First-principles data

compound  space group  case  functional  calculated bandgap energy [eV]
B3N2As  R32  -2.25% biaxial strain in the (0001) plane, other dimensions held  DFT-HSE06  1.69